tantalum niobium phosphide TaNbP2 (space group Imm2), +1% biaxial strain in the (010) plane; PBEsol; energy relative to the unstrained cell 3.319 meV/atom; mean in-plane stress, positive in tension 3.150 GPa